Simulation summary

At the r²SCAN level, a Zn atom (bonded to 4 O; 2.36 Å from the defect) at interstitial H (charge +1; as a hydroxyl; nearest metals Zn at 2.4 Å, Zn at 2.5 Å, In at 2.6 Å, Ga at 2.9 Å and In at 3.0 Å) in amorphous phase of InGaZnO4 (3 K/ps quench) (remark: not checked against measurements; a learned potential made the glass; includes a lasting rearrangement of the glass; without the cell's charged background, about 0.2 eV higher per unit of positive charge; with the core hole its sign may differ) shows an initial-state Zn 1s binding energy relative to the average for zinc in the defect-free film of 0.13 eV and a Zn 1s binding energy shift in the initial-state approximation, relative to the same atom without the defect of 0.07 eV. According to ωB97M-V/SMD//B3LYP-D4 with no outer waters, [MoO2(H3SiO4)2(OH)]⁻ in aqueous solution (trigonal bipyramidal, singlet, ligand bound by 2 O, protonated at O ×6; ligand, in any protonation state: silicate) has a lowest Wiberg bond order from Mo to the ligand's O of 0.54, a highest Wiberg bond order from Mo to the ligand's O of 0.57, a smallest Mo–O Wiberg index among the oxo groups of 1.61, a greatest Wiberg BO of any Mo–oxo bond of 1.70 and a Mo–hydroxido Wiberg BO of 0.71. At the rev-vdW-DF2//r2SCAN+rVV10 level, the removal of one surface atom as InF3(g) on initially bare bixbyite In2O3(111), after replacing 1.7 O per nm² by 2 F each (1.78 nm² cell) (remark: not checked against measurements; an upper bound) shows an energy required for removal at the least strongly held site found, any ligands being taken from the surface of 6.41 eV. At the r2SCAN-D4//ωB97X-D3(BJ) level, the gas-phase dissociative electron attachment e⁻ + SiF(OH) → SiF + OH⁻ (remark: not checked against measurements) shows a thermodynamic energy threshold E_thr at 0 K of 3.75 eV. According to rev-vdW-DF2, the reaction Rh(hfac)* + O* → Rh(CF3C(O)CC(CF3)O)* + OH* on Rh(211) (hfac: hexafluoroacetylacetonate) has a dTS(C-H), breaking bond of 1.48 Å, a H–O distance in the transition state, forming bond of 1.17 Å, a TS imaginary mode frequency with a frozen slab (absolute value) of 1136 cm⁻¹, a net atomic Bader charges summed over the adsorbate in the transition state of -1.11 e and a zero-point vibrational energy correction to the forward reaction barrier of -0.16 eV. At the HSE06 on r2SCAN geometries level, an In atom (bonded to 6 O; 3.65 Å from the defect) at an O vacancy holding two H (charge 0; as two H on metals; the missing O was bonded to 1 In, 1 Ga and 2 Zn; nearest metals Zn at 1.9 Å, Ga at 1.9 Å, Zn at 2.2 Å, In at 2.8 Å and Ga at 3.4 Å) in a-In–Ga–Zn–O with cation ratio In:Ga:Zn = 3:1:2 (remark: such values missed their lab check, which had only other elements; a learned potential made the glass) shows a C_Q(¹¹⁵In) of -305 MHz. According to r2SCAN+rVV10 with PBEsol's Born charges and ε∞, the Ruddlesden-Popper phase Sr3Ti2O7 with 2 Hf substituted for Ti in a cell of 2 formula units (lowest arrangement found, stress-free, space group Cc, the ideal Ruddlesden-Popper cell's axes a ≤ b, single domain at 0 K and fixed strain) (remark: this method missed its lab check; seems to include a switch that may be irreversible; the cell is polar, so this may be a frozen ferroelectric's response) has a b-axis large-signal dielectric constant κ for a ±1 MV/cm field swing of 126, an induced polarization along b at 1 MV/cm (stiffer sense) of 4.85 μC cm⁻², an energy stored per unit volume in a 1 MV/cm field along the stiffer of the ±b directions of 2.23 J/cm³, an electric-field-induced polarisation under 1 MV/cm in the more polarisable sense of the b axis of 17.28 μC cm⁻² and a volumetric capacitive energy density at 1 MV cm⁻¹ along b, for the field sign giving the larger induced polarization of 3.89 J/cm³. At the r2SCAN+rVV10 level, CF adsorbed on β-Si3N4(0001) with 6.0 NH2 and 6.0 NH per nm² (coverage 0.67 per nm², intact) (remark: at best metastable, as a reacted form is lower in r2SCAN+rVV10) shows a shortest interfacial C-N bond, adsorbate C to substrate N of 1.53 Å and a largest change in C–F bond distance upon adsorption of 0.127 Å.